Ca4Ag2BiSbS8 (C2/m) by r2SCAN (remark: doubtful: the cell and its end members may not have kept one structure) → excess enthalpy over a mechanical mixture of P2/m Ca2AgBiS4 and P2/m Ca2AgSbS4 0.641 meV per atom